Computed values

## O_i near the a-HfO$_{2}$/a-In$_{2}$O$_{3}$ interface, a-In$_{2}$O$_{3}$ side, 5.0 Å from interface 2, nearest neighbors 2 In and 1 O (q = +2), 3 In (q = -2)
TASK results
remark: one site in one model; shallow levels aren't counted; includes a wider rearrangement of the stack; the defect moves or rebonds away from this site; its depth differs with its charge
stable charge with the Fermi level at the VBM of amorphous In2O3: 2 e
stable charge with the Fermi level at the CBM of amorphous In2O3: -2 e